[HSE06] SnNBr, sheet: computed VBM–CBM gap = 2.28 eV
[BLYP] CdSnSiGeO₇ (space group P1, No. 1), ε = +2.4% along [010], all other strain components zero: computed VBM–CBM gap = 2.10 eV
[GFN1-xTB (tight binding)] GeSi₄C₄Sn (space group P3m1, No. 156), biaxial ε∥ = +1.5%, (0001) plane: computed VBM–CBM gap = 0.00 eV
[HSE06@PBE] AlGa2Sb3 (space group P3m1): computed VBM–CBM gap = 0.83 eV
[HSE06@PBE] H₂Mg₂SiO₅ (space group Imm2, No. 44): computed VBM–CBM gap = 6.19 eV
[HSE06@PBE] CuAu-ordered GaAlN2 (space group P-4m2), +4.5% shear strain between [110] and [001]: computed VBM–CBM gap = 4.04 eV
[r²SCANh] ScZnInO₄ (space group R3m, No. 160): computed VBM–CBM gap = 3.18 eV
[HSE06@PBE] RbLaHfZrO₆ (space group Cm, No. 8), +4.5% shear deformation between [010] and [001]: computed VBM–CBM gap = 5.20 eV
[revTPSS] ordered Sn₀.₇₅Ge₀.₂₅O₂ (space group Pmmm, No. 47): computed VBM–CBM gap = 0.92 eV
[PW91] ZnCdGa₄O₈ (space group F4̄3m, No. 216), biaxial ε∥ = -4.5%, (001) plane: computed VBM–CBM gap = 2.14 eV
[PBEsol] ordered Hf₀.₂₅Zr₀.₇₅O₂ (space group R3̄m, No. 166): computed VBM–CBM gap = 3.39 eV
[LDA] WSeTe (space group P3m1), -3.6% biaxial strain in the (0001) plane, other dimensions held: computed VBM–CBM gap = 0.35 eV
[LDA] NaCl-type magnesium telluride, uniaxial [111] strain of -2%: computed VBM–CBM gap = 0.21 eV [experiment: unstrained MgTe (phase not stated): band gap 3.5 eV (approximate value)]
[HSE06@PBE] GaAl₃P₂As₂ (space group Pmm2, No. 25): computed VBM–CBM gap = 1.92 eV
[HSE06@PBE] GeBi3SbS7 (space group P3m1), -3% biaxial strain in the (0001) plane, other dimensions held: computed VBM–CBM gap = 0.80 eV
[GW (G0W0 from PBE)] cubic tripotassium bismuthide: computed VBM–CBM gap = 0.68 eV
[PBE] ScSbSeTe₂, sheet, uniaxially strained by +0.5% along a shortest lattice vector (remark: doubtful: the k-points may have missed a band edge, or a crossing of bands): computed VBM–CBM gap = 0.81 eV
[PBEsol] monoclinic InGaO₃, uniaxial [010] strain of -0.5%: computed VBM–CBM gap = 1.64 eV [experiment: unstrained InGaO3 (β-Ga2O3 type, C2/m): band gap 3.3 eV (approximate)]
[HSE06@PBE] MgCd₂Zn₃Se₆ (space group P31m, No. 157): computed VBM–CBM gap = 2.18 eV
[HSE06@PBE] Cs₆OCl₄ (space group R3̄c, No. 167), biaxial ε∥ = +2%, (0001) plane: computed VBM–CBM gap = 3.27 eV
[PBE0@PBE] calcite-type zinc(II) carbonate: computed VBM–CBM gap = 6.68 eV
[PBE] AlBN₂ (space group P6̄m2, No. 187): computed VBM–CBM gap = 2.97 eV
[PBEsol] Mo3Ru3Al5 (space group Cm), +1.2% biaxial strain in the (001) plane: computed VBM–CBM gap = 0.00 eV
[vdW-DF-cx] Ag₂Cu₃InSn₂ (space group Pm, No. 6), biaxial ε∥ = -2%, (100) plane: computed VBM–CBM gap = 0.00 eV